DFT results

formula; space group; system; theory; remark; result
tetragonal Al6PdMg; P4/mmm; (001) surface plane; r²SCAN; on (001), next to Al and Mg; "energy barrier for dissociating gaseous H2 on the surface (r²SCAN) 0.49 eV; r2SCAN transition-state energy for H2 dissociation 0.49 eV"
tetragonal MnCu4Se4; I-42m; -; r2SCAN+rVV10; with most of the surface rearranged; "elongation of the crystal's equilibrium form 1; particle flatness (Wulff model) 1.08; weighted surface energy of the Wulff shape 0.58 J/m^2; E_f of a 5 nm nanoparticle -0.236 eV/atom; degree of sphericity of the equilibrium crystal habit 0.931"